{"compound": "reaction Ru(cyclo[C(CH(CH3)2)CHCHC(CH2)CHCH])(tmm)* → Ru(tmm)* + cyclo[C(CH(CH3)2)CHCHC(CH2)CHCH]* on Ru(0001)", "system": "tmm: trimethylenemethane", "method": "optB88-vdW//rev-vdW-DF2", "remark": "the same calculation in rev-vdW-DF2 missed its lab check; close to its periodic image, so may depend on the cell's size; the barrier may be too low, as DFT didn't follow the whole path", "activation barrier relative to the adsorbed reactant [eV]": 0.42}